| crystal | space group | functional | result |
|---|---|---|---|
| Zr3ZnO | Cmcm, No. 63 | r2SCAN meta-GGA | D_calc 6.96 g/cc; decomposition energy ΔE_d (compound minus competing phases) 1 meV per atom; energy of cohesion 5.61 eV per atom; DOS at E_F 0.63 per eV per atom |
| ErPd2Si2 | I4/mmm, No. 139 | r2SCAN meta-GGA | D_calc 8.67 g/cc; decomposition energy ΔE_d (compound minus competing phases) -66 meV per atom; DOS at E_F 0.42 per eV per atom |
| Sc3AsS | Pnma, No. 62 | DFT (PBEsol) | D_calc 4.35 g/cc; decomposition energy ΔE_d (compound minus competing phases) 6 meV per atom; DOS at E_F 0.92 per eV per atom |
| SrGa2O4 | P21/c, No. 14 | r2SCAN meta-GGA | D_calc 4.81 g/cc; decomposition energy ΔE_d (compound minus competing phases) -17 meV per atom; energy of cohesion 5.15 eV per atom |